First-principles data

formula & space group & case & theory & remark & result \\
\hline
zinc-blende SiGe & F-43m & interstitial Au, an ordered alloy, in the lowest form on its migration path & r²SCAN & a rival form or path lies close; not checked against measurements & relaxation volume of the defect with charge -1, electron chemical potential at the VBM 18.4 Å^3; relaxation volume (charge state -1, electron reservoir at the CBM) 21.2 Å^3 \\
diamond cubic Si & Fd-3m & Sn on Si's site next to interstitial N, in its lowest form at each charge & HSE & - & defect relaxation volume for q = 0 16.2 Å^3; (dE_f/dε_∥)_min over orientations, (001) biaxial strain, tension positive, q = 0 -213 meV/%; biaxial strain coefficient of the defect formation energy ((001) plane, tensile positive), highest value over all orientations, charge state 0 51 meV/%; minimum ∂E$_{form}$/∂ε over orientations, uniaxial tension along [110] with lateral relaxation, charge state 0 -106 meV/%; dE_f/dε for uniaxial stress ∥ [110] (ε > 0 in tension, q = 0, max. over orientations) 92 meV/% \\
Ni (nickel) & - & magnesium on a lattice site ($\mathrm{Mg_{Ni}}$) & RPBE & this method missed its lab check & Ω$_{rel}$ 4.9 Å^3; strain derivative of the formation energy under tensile biaxial strain in the (111) plane -78 meV/%; strain coefficient of the formation energy for uniaxial stress along [100], tension positive -16 meV/% \\
c-boron nitride & - & carbon-for-nitrogen substitution ($\mathrm{C_{N}}$), in its lowest form at each charge & r²SCAN & not checked against measurements & relaxation volume of the defect with charge -1, electron chemical potential at the VBM 2.2 Å^3; relaxation volume (charge state -1, electron reservoir at the CBM) 1.6 Å^3; formation energy shift per percent of tensile biaxial (001) strain, q = -1, at E$_F$ = E$_V$ -83 meV/%; ∂E$_{form}$/∂ε for [110] uniaxial loading with free lateral relaxation, tensile strain positive, charge -1, Fermi energy at the VBM -42 meV/% \\
AlN (aluminum nitride) & - & beryllium-for-aluminum substitution ($\mathrm{Be_{Al}}$), in its lowest form at each charge & HSE & not checked against measurements & defect relaxation volume for q = 0 -1.9 Å^3; slope of the defect formation energy versus biaxial strain in the (001) plane (tensile positive) for charge state 0 66 meV/%; ∂E$_{form}$/∂ε for [100] uniaxial loading with free lateral relaxation, tensile strain positive, charge 0 23 meV/% \\
alpha-titanium & - & lithium on a lattice site ($\mathrm{Li_{Ti}}$) & r²SCAN & the same calculation in PBEsol missed its lab check & Ω$_{rel}$ -1.9 Å^3; strain derivative of the formation energy under tensile biaxial strain in the (001) plane 18 meV/%; strain coefficient of the formation energy for uniaxial stress along [100], tension positive 6 meV/% \\
monoclinic ZrO2 & P21/c & Ge on Zr's site next to a vacancy of O, in its lowest form at each charge & DD-r2SCAN & not checked against measurements & relaxation volume of the defect with charge +2, electron chemical potential at the VBM -3.4 Å^3; relaxation volume (charge state +2, electron reservoir at the CBM) -2.8 Å^3; formation energy shift per percent of tensile biaxial (001) strain, q = +2, at E$_F$ = E$_V$ 180 meV/%; ∂E$_{form}$/∂ε for [100] uniaxial loading with free lateral relaxation, tensile strain positive, charge +2, Fermi energy at the VBM 83 meV/% \\
Ge (germanium) & - & manganese on a lattice site ($\mathrm{Mn_{Ge}}$), in its lowest form at each charge & DD-r2SCAN & - & relaxation volume of the defect with charge -2, electron chemical potential at the VBM 7.8 Å^3; relaxation volume (charge state -2, electron reservoir at the CBM) -7.7 Å^3; formation energy shift per percent of tensile biaxial (001) strain, q = -2, at E$_F$ = E$_V$ -47 meV/%; ∂E$_{form}$/∂ε for [110] uniaxial loading with free lateral relaxation, tensile strain positive, charge -2, Fermi energy at the VBM -23 meV/% \\
monoclinic hafnia & P2$_1$/c & sulfur-vacancy pair ($\mathrm{S_{O}}$–$\mathrm{V_{O}}$), in the lowest form on its migration path & GGA-PBEsol & a rival form or path lies close; not checked against measurements & defect relaxation volume for q = 0 1.6 Å^3 \\
wurtzite GaN & P63mc & interstitial H next to interstitial H, in its lowest form at each charge & DD-r2SCAN & not checked against measurements & defect relaxation volume for q = 0 4.9 Å^3; slope of the defect formation energy versus biaxial strain in the (001) plane (tensile positive) for charge state 0 -111 meV/%; ∂E$_{form}$/∂ε for [100] uniaxial loading with free lateral relaxation, tensile strain positive, charge 0 -37 meV/% \\
theta-aluminum oxide & - & hafnium-for-aluminum substitution ($\mathrm{Hf_{Al}}$), in its lowest form at each charge & HSE & not checked against measurements & defect relaxation volume for q = 0 12.0 Å^3 \\
MgO & Fm-3m & Ga on Mg's site, in its lowest form at each charge & DD-r2SCAN & not checked against measurements & relaxation volume of the defect with charge -1, electron chemical potential at the VBM 14.6 Å^3; relaxation volume (charge state -1, electron reservoir at the CBM) 4.2 Å^3; formation energy shift per percent of tensile biaxial (001) strain, q = -1, at E$_F$ = E$_V$ -231 meV/%; ∂E$_{form}$/∂ε for [110] uniaxial loading with free lateral relaxation, tensile strain positive, charge -1, Fermi energy at the VBM -108 meV/% \\
CsCl-type nickel monoaluminide & - & rhodium-for-aluminum substitution ($\mathrm{Rh_{Al}}$) & RPBE & not checked against measurements & Ω$_{rel}$ 1.6 Å^3; strain derivative of the formation energy under tensile biaxial strain in the (001) plane -10 meV/%; strain coefficient of the formation energy for uniaxial stress along [100], tension positive -3 meV/% \\
bixbyite indium(III) oxide & Ia$\bar{3}$ & nitrogen-hydrogen pair ($\mathrm{N_{O}}$–$\mathrm{H_{i}}$), in its lowest form at each charge & r²SCAN & the pair may not be bound; not checked against measurements & relaxation volume of the defect with charge +3, electron chemical potential at the VBM 13.4 Å^3; relaxation volume (charge state +3, electron reservoir at the CBM) 29.6 Å^3 \\
VSi2 & P6222 & Pt on V's site & r²SCAN & - & defect relaxation volume (243-site supercell) 3.2 Å^3; nearest defect atom–Si distance 2.57 Å; net atomic charge of the Pt defect atom from Bader analysis -1.30 e \\
A-type lanthana & - & aluminum-hydrogen pair ($\mathrm{Al_{La}}$–$\mathrm{H_{i}}$), in its lowest form at each charge & r²SCAN & not checked against measurements & relaxation volume of the defect with charge +1, electron chemical potential at the VBM -1.4 Å^3; relaxation volume (charge state +1, electron reservoir at the CBM) -1.1 Å^3; formation energy shift per percent of tensile biaxial (001) strain, q = +1, at E$_F$ = E$_V$ 230 meV/%; strain derivative of the defect formation energy for uniaxial stress along [100] (tensile strain positive), charge state +1, E$_F$ at the VBM, minimum over defect orientations 12 meV/%; strain coefficient of the formation energy (tension positive) for uniaxial loading along [100] with free lateral relaxation, most positive over orientations, charge +1, Fermi level at E$_V$ 60 meV/% \\
TaN (tantalum mononitride) & P$\bar{6}$m2 & tantalum vacancy diffusion, self-diffusion & r²SCAN & - & relaxation volume in the lowest-energy state -4.2 Å^3; relaxation volume ΔV$_{rel}$ at the transition state -1.1 Å^3 \\
α-quartz silicon dioxide & - & silver at an interstitial site ($\mathrm{Ag_{i}}$), in its lowest form at each charge & r²SCAN & not checked against measurements & relaxation volume of the defect with charge +1, electron chemical potential at the VBM 18.7 Å^3; relaxation volume (charge state +1, electron reservoir at the CBM) 33.6 Å^3; formation energy shift per percent of tensile biaxial (001) strain, q = +1, at E$_F$ = E$_V$ -95 meV/%; strain derivative of the defect formation energy for uniaxial stress along [100] (tensile strain positive), charge state +1, E$_F$ at the VBM, minimum over defect orientations -57 meV/%; strain coefficient of the formation energy (tension positive) for uniaxial loading along [100] with free lateral relaxation, most positive over orientations, charge +1, Fermi level at E$_V$ -5 meV/% \\
hexagonal germania & - & vacancy-vacancy pair ($\mathrm{V_{Ge}}$–$\mathrm{V_{O}}$), in its lowest form at each charge & HSE & not checked against measurements & relaxation volume of the defect with charge +1, electron chemical potential at the VBM -19.1 Å^3; relaxation volume (charge state +1, electron reservoir at the CBM) -10.1 Å^3 \\
Ag (elemental silver) & - & gold on a lattice site ($\mathrm{Au_{Ag}}$) & GGA-PBEsol & this method missed its lab check & Ω$_{rel}$ 0.2 Å^3; strain derivative of the formation energy under tensile biaxial strain in the (111) plane -2 meV/%; strain coefficient of the formation energy for uniaxial stress along [100], tension positive 0 meV/% \\
GaP (gallium(III) phosphide) & - & vacancy-hydrogen pair ($\mathrm{V_{P}}$–$\mathrm{H_{i}}$), in its lowest form at each charge & HSE & not checked against measurements & relaxation volume of the defect with charge +2, electron chemical potential at the VBM 10.9 Å^3; relaxation volume (charge state +2, electron reservoir at the CBM) 4.6 Å^3; formation energy shift per percent of tensile biaxial (001) strain, q = +2, at E$_F$ = E$_V$ -68 meV/%; strain derivative of the defect formation energy for uniaxial stress along [110] (tensile strain positive), charge state +2, E$_F$ at the VBM, minimum over defect orientations -39 meV/%; strain coefficient of the formation energy (tension positive) for uniaxial loading along [110] with free lateral relaxation, most positive over orientations, charge +2, Fermi level at E$_V$ -27 meV/% \\
sinoite (disilicon dinitride oxide) & - & zinc at an interstitial site ($\mathrm{Zn_{i}}$), in the lowest form on its migration path & GGA-PBEsol & not checked against measurements & defect relaxation volume for q = 0 12.0 Å^3 \\
InGaZnO$_4$ (IGZO) & P2/m & hafnium-vacancy pair ($\mathrm{Hf_{In}}$–$\mathrm{V_{Zn}}$), with its cations ordered, in its lowest form at each charge & DD-r2SCAN & not checked against measurements & relaxation volume of the defect with charge -1, electron chemical potential at the VBM -2.4 Å^3; relaxation volume (charge state -1, electron reservoir at the CBM) -6.0 Å^3; formation energy shift per percent of tensile biaxial (001) strain, q = -1, at E$_F$ = E$_V$ -98 meV/%; ∂E$_{form}$/∂ε for [100] uniaxial loading with free lateral relaxation, tensile strain positive, charge -1, Fermi energy at the VBM -47 meV/% \\
monoclinic gallium(III) oxide & - & carbon-vacancy pair ($\mathrm{C_{O}}$–$\mathrm{V_{O}}$), in its lowest form at each charge & r²SCAN & not checked against measurements & defect relaxation volume for q = 0 10.0 Å^3; slope of the defect formation energy versus biaxial strain in the (001) plane (tensile positive) for charge state 0 -168 meV/%; ∂E$_{form}$/∂ε for [100] uniaxial loading with free lateral relaxation, tensile strain positive, charge 0 -72 meV/% \\
ordered Hf$_{0.5}$Zr$_{0.5}$O$_2$ & Pc & vacancy on the hafnium sublattice ($\mathrm{V_{Hf}}$), an ordered alloy, in its lowest form at each charge & HSE & not checked against measurements & relaxation volume of the defect with charge -2, electron chemical potential at the VBM 5.6 Å^3; relaxation volume (charge state -2, electron reservoir at the CBM) 2.1 Å^3; formation energy shift per percent of tensile biaxial (001) strain, q = -2, at E$_F$ = E$_V$ 13 meV/%; ∂E$_{form}$/∂ε for [100] uniaxial loading with free lateral relaxation, tensile strain positive, charge -2, Fermi energy at the VBM 84 meV/% \\
4H-silicon carbide & P6$_3$mc & vacancy-hydrogen pair ($\mathrm{V_{C}}$–$\mathrm{H_{i}}$), in its lowest form at each charge & DD-r2SCAN & not checked against measurements & relaxation volume of the defect with charge +3, electron chemical potential at the VBM 3.3 Å^3; relaxation volume (charge state +3, electron reservoir at the CBM) 4.7 Å^3; formation energy shift per percent of tensile biaxial (001) strain, q = +3, at E$_F$ = E$_V$ -166 meV/%; strain derivative of the defect formation energy for uniaxial stress along [100] (tensile strain positive), charge state +3, E$_F$ at the VBM, minimum over defect orientations -78 meV/%; strain coefficient of the formation energy (tension positive) for uniaxial loading along [100] with free lateral relaxation, most positive over orientations, charge +3, Fermi level at E$_V$ -61 meV/% \\
θ-copper dialuminide & I4/mcm & cadmium-for-copper substitution ($\mathrm{Cd_{Cu}}$) & r²SCAN & not checked against measurements & Ω$_{rel}$ 14.3 Å^3; strain derivative of the formation energy under tensile biaxial strain in the (001) plane -105 meV/%; strain coefficient of the formation energy for uniaxial stress along [100], tension positive -33 meV/% \\
HfSiO4 & I41/amd & Mn on Hf's site, in its lowest form at each charge & HSE & not checked against measurements & defect relaxation volume for q = 0 -6.1 Å^3 \\
GaAs (gallium(III) arsenide) & - & vacancy-hydrogen pair ($\mathrm{V_{As}}$–$\mathrm{H_{i}}$), in its lowest form at each charge & DD-r2SCAN & - & defect relaxation volume for q = 0 -9.5 Å^3; (dE_f/dε_∥)_min over orientations, (001) biaxial strain, tension positive, q = 0 -7 meV/%; biaxial strain coefficient of the defect formation energy ((001) plane, tensile positive), highest value over all orientations, charge state 0 165 meV/%; minimum ∂E$_{form}$/∂ε over orientations, uniaxial tension along [110] with lateral relaxation, charge state 0 -24 meV/%; dE_f/dε for uniaxial stress ∥ [110] (ε > 0 in tension, q = 0, max. over orientations) 141 meV/% \\
cubic calcium fluoride & - & interstitial fluorine ($\mathrm{F_{i}}$), in its lowest form at each charge & r²SCAN & not checked against measurements & relaxation volume of the defect with charge -1, electron chemical potential at the VBM 8.5 Å^3; relaxation volume (charge state -1, electron reservoir at the CBM) -2.3 Å^3; formation energy shift per percent of tensile biaxial (001) strain, q = -1, at E$_F$ = E$_V$ -68 meV/%; ∂E$_{form}$/∂ε for [110] uniaxial loading with free lateral relaxation, tensile strain positive, charge -1, Fermi energy at the VBM -18 meV/% \\
MnP-type NiSi & Pnma & N on Si's site & RPBE & not checked against measurements & Ω$_{rel}$ -3.6 Å^3; strain derivative of the formation energy under tensile biaxial strain in the (001) plane 89 meV/%; strain coefficient of the formation energy for uniaxial stress along [100], tension positive 8 meV/% \\
β-silicon nitride & - & carbon-for-nitrogen substitution ($\mathrm{C_{N}}$), in its lowest form at each charge & DD-r2SCAN & not checked against measurements & defect relaxation volume for q = 0 4.1 Å^3 \\